When an O atom (bonded to 1 In and 2 Ga; 2.65 Å from the defect) at an O vacancy holding two H (charge 0; as two H on metals; the missing O was bonded to 1 In, 1 Ga and 2 Zn; nearest metals Ga at 1.8 Å, Zn at 2.0 Å, In at 2.2 Å, Zn at 2.3 Å and In at 3.6 Å) in InGaZnO4 (amorphous, quench rate = 270 K/ps) is calculated with HSE06 on r²SCAN geometries (remark: such values missed their lab check; a learned potential made the glass), the quadrupole coupling C_Q of ¹⁷O is 6.62 MHz.
When an O atom (bonded to 2 In and 2 Zn at 1.93 to 2.29 Å) in amorphous indium gallium zinc oxide with an atomic ratio of In:Ga:Zn = 4:1:1 (quenched, defect-free, sample ID 1) is calculated with DFT (r2SCAN) (remark: such values missed their lab check; a learned potential made the glass), the quadrupole coupling C_Q of ¹⁷O is -2.11 MHz and the field-gradient asymmetry η is 0.20.
We ran B2GP-PLYP-D3(BJ)//ωB97X-D3(BJ) on the gas-phase ion-pair formation e⁻ + GeEtCl3 → GeEtCl2⁺ + Cl⁻ + e⁻ (remark: not checked against measurements) and found that its thermochemical threshold energy at 0 K is 7.99 eV.
When the gas-phase dissociative ionization e⁻ + AlMeF2 → AlMeF + F⁺ + 2 e⁻ is calculated with PBE0-D3(BJ)//ωB97X-D3(BJ) (remark: not checked against measurements), the thermochemical threshold energy at 0 K is 23.97 eV.
We ran DFT (LDA) on Ba-doped monoclinic HfO2 (P21/c) with Ba on 3.12% of cation sites and charge-compensating vacancies on 1.56% of O sites (Hf31BaO63 SQS supercell, one configuration, matched to the polar phase's (001) plane at +3% biaxial strain, own lowest-energy orientation) (remark: not checked against measurements) and found that its shortest edge of the pseudocubic cell is 5.044 Å, its middle edge of the pseudocubic cell is 5.128 Å and its longest edge of the pseudocubic cell is 5.358 Å.
We ran HSE06//r²SCAN+rVV10 on the removal of one surface atom as S(g) on monolayer MoS2 (1.40 nm² cell) (remark: not checked against measurements; an upper bound) and found that its removal energy (at the easiest site found, with any ligands taken from the surface) is 5.93 eV.
We ran PBEsol (partly with r²SCAN force constants) + T-matrix and Boltzmann transport on interstitial Mo in zinc-blende GaAs (F-43m) (neutral, 1e20 defects/cm³) (remark: the same calculation in r2SCAN missed its lab check; from a small supercell, whose images affect the defect strongly; the force constants are rough) and found that its reduction of the lattice thermal conductivity at 300 K is 50 % and its added thermal resistivity at 300 K is 27 m K/kW.
We ran B3LYP-D4/C-PCM on the second intermediate in the aqueous cleavage of the Si-N bond of Si(OH)2-NH in the ring Si(OH)2NH(SiH2NH) (a cluster model of silicon nitride) by water (helped by H3PO4) (3 further explicit waters, etchant at 1 mol/L, associative path; at this point: adduct) and found that its Si-N distance (bond to the leaving group) is 2.036 Å.